First-principles data

Crystal	Space group	Theory	Plasma frequency [eV]	Rms Fermi velocity [×10⁵ m/s]	Resistivity times mean free path [×10⁻¹⁶ Ω m²]	Lowest plasma frequency [eV]	Highest plasma frequency [eV]	Resistivity times mean free path along best axis [×10⁻¹⁶ Ω m²]
Pd6GaSb	P4/mmm	r²SCAN	2.08	3.08	41.7	2.01	2.12	40.5
InNTi₃	No. 65	r²SCAN	2.65	2.51	19.2	1.97	3.53	11.5
Ag₃Ga₂Zn	No. 59	r²SCAN	6.87	10.7	11.6	6.47	7.46	10.2
CuGe₂La₂Pd	No. 187	r²SCAN	2.93	4.54	27.9	0.82	3.54	19.2